crystal, system, theory, remark, activation energy from the local Arrhenius slope for gaseous product desorption at 250 °C [eV], log10 k in s⁻¹ for the product desorption step at 250 °C
a-SiO2 with a surface OH coverage of 4.1 per nm², "reaction [C4H9O3P]H* + Mo(NtBu)2(NMe2)2 → [C4H9O3P]Mo(NtBu)2(NMe2)* + HNMe2 (Mo(NtBu)2(NMe2)2 = bis(tert-butylimido)bis(dimethylamido)molybdenum) at a full inhibitor layer of butylphosphonic acid (bound by BuPO3H2 + OH* → PC4H10O3* + H2O; 3.4 per nm²), less one molecule per cell,, surface cell area 1.45 nm², p = 10 Pa", transition-state theory on HSE06-D3(BJ)//r2SCAN+rVV10, not checked against measurements; a chelated product may be lower; one patch of a glass that a learned potential made; the slab has a lower form; with estimated vibrations, 1.09, 9.0
amorphous Si3N4 with surface densities of 4.3 NH2 and 4.3 NH per nm², "reaction N-H* + SiMe2(nOct)(NMe2) → N-SiMe2(nOct)* + HNMe2 (SiMe2(nOct)(NMe2) = (dimethylamino)dimethyl(octyl)silane), surface cell area 2.33 nm², p = 10 Pa", transition-state theory on HSE06-D3(BJ)//r2SCAN+rVV10, not checked against measurements; its edge-sharing tetrahedra may be unusually reactive; one patch of a glass that a learned potential made; the slab has a lower form, 0.45, 12.6